Simulation summary

α-quartz SiO₂, Oᵢ–As_Si, in the q = +1 charge state; r²SCAN; net atomic charge from Bader analysis for one Si atom 3.2 Å from the center of the defect: 3.22 e; mean Bader charge on 2 O atoms at 3.3 Å from the defect centre: -1.61 e; net atomic charge from Bader analysis for one Si atom 3.3 Å from the center of the defect: 3.23 e; net atomic charge from Bader analysis for one Si atom 3.5 Å from the center of the defect: 3.23 e; mean Bader charge on 2 O atoms at 3.6 Å from the defect centre: -1.62 e; net atomic charge from Bader analysis for one O atom 3.8 Å from the center of the defect: -1.61 e
beta-Si3N4 (space group P63/m), Se on N's site, charge +1, on the N site with 3 Si at 1.73 to 1.74 Å, atom: Si with 4 N at 1.68 to 2.13 Å and 1 Se at 2.31 Å, 2.3 Å from the defect; r²SCAN; net Bader charge on Si in the ground state: 3.01 e; Si Bader charge variation ΔQ with respect to the perfect lattice: -0.07 e
bare (100)-oriented silicon surface with asymmetric dimers in a primitive (2×2) pattern, surface Si atom (bonded to 3 Si, and to O of the adsorbate; 0.5 Å below the adsorbate-free surface's top heavy atom) beside intact adsorbed iPrOH, at a coverage of 0.85/nm²; r²SCAN on r²SCAN+rVV10 geometries; Si Bader charge (ground state): 0.30 e; Bader charge on core-ionised Si, counting the hole's positive charge: -0.53 e
bare CoSi2(111), ending in a Si-Co-Si trilayer, surface Si atom (bonded to 4 Co and Si, and to Ti of the adsorbate; 1.5 Å below the adsorbate-free surface's top heavy atom) beside reacted TiCl4 (split into Cl3Ti (on Co and Si) and Cl (on Co and Si)), coverage 0.91 per nm²; r²SCAN on r²SCAN+rVV10 geometries (remark: other products may be lower); Si Bader charge (ground state): 0.63 e; Bader charge on core-ionised Si, counting the hole's positive charge: -0.42 e
bare Si0.5Ge0.5(100), with buckled dimers (p(2×2)), Si atom (in H2ISi; bonded to 2 H and I, and to Ge of the surface) of reacted SiH2I2 (split into H2ISi (on Ge and Si) and I (on Si)), coverage 0.82 per nm²; r²SCAN on r²SCAN+rVV10 geometries (remark: one random arrangement of the alloy; other products may be lower; less sure, as electrons probably drifted into a level that the hole pulls down); Bader charge on core-ionised Si, counting the hole's positive charge: 0.73 e; extra electrons in the adsorbate's Bader volumes with the core hole relative to the ground state (overestimate of charge transfer): 0.75
4H-SiC, Cᵢ–C_Si, 4H polytype, charge +2, on the Si site with 4 C at 1.88 to 1.89 Å, atom: Si with 4 C at 1.87 to 2.03 Å, 3.1 Å from the defect; r²SCAN; net Bader charge on Si in the ground state: 2.67 e; Si Bader charge variation ΔQ with respect to the perfect lattice: -0.07 e
NiSi(010) (clean surface, Pnma indexing, b = shortest axis), surface Si atom (bonded to 4 Ni and Si, and to Al of the adsorbate; 0.1 Å above the adsorbate-free surface's top heavy atom) beside reacted AlH3(NMe3) (split into C3H11AlN (on Ni and Si) and H (on Si)), at a coverage of 0.89/nm²; r²SCAN on r²SCAN+rVV10 geometries (remark: the thin slab distorts; the surface is metastable, as it has a lower form; other products may be lower); Si Bader charge (ground state): -0.32 e; Bader charge on core-ionised Si, counting the hole's positive charge: -0.93 e
clean α-Al₂O₃(0001) surface, Si atom (bonded to H and 3 N) of intact adsorbed SiH(NMe2)3, at a coverage of 0.73/nm²; r²SCAN on r²SCAN+rVV10 geometries; Si Bader charge (ground state): 2.92 e; Bader charge on core-ionised Si, counting the hole's positive charge: 2.52 e; extra electrons in the adsorbate's Bader volumes with the core hole relative to the ground state (overestimate of charge transfer): 0.13